Computed values

## H-capped 4H-SiC(0001) with 1.0 H per nm² swapped for I (one H on every top Si before exchange), 0.98 nm² surface cell
rev-vdW-DF2//r2SCAN+rVV10 results
remark: on the hexagonally stacked one of this polytype's two terraces; r2SCAN+rVV10 missed its lab check on level shifts
change in vacuum level on surface modification, aligned to the potential in the slab interior: 0.11 eV

## F-substituted OH/Si(111) (one OH atop each outermost Si, 5.2 OH per nm² replaced), 1.15 nm² surface cell
r2SCAN+rVV10 results
remark: this method missed its lab check on level shifts
change in vacuum level on surface modification, aligned to the potential in the slab interior: 1.34 eV